{"formula": "H diffusing along the Σ7 (321) grain boundary with symmetric tilt about [-111] in face-centred cubic Ir", "xc": "RPBE", "remark": "the same calculation in r2SCAN missed its lab check", "excess energy of H on a substitutional site over the most favorable H configuration there [eV]": 0.80, "energy penalty for interstitial occupancy by H relative to its most stable state there [eV]": 0.00}